With r2SCAN, we obtain for YZrAu6 in Pmm2 a field gradient Vzz (Y) of -1.65 ×10²¹ V/m², a field gradient's asymmetry (Y) of 0.21, a field gradient Vzz (Zr) of -0.86 ×10²¹ V/m², a field gradient's asymmetry (Zr) of 0.36, a quadrupole coupling size (Zr) of 3.64 MHz and a highest NQR line (Zr) of 1.07 MHz. Calculations on FeSi2 in C2/m with r2SCAN yield a permittivity at 633 nm (ε1) of 26 and a permittivity at 633 nm (ε2) of 11.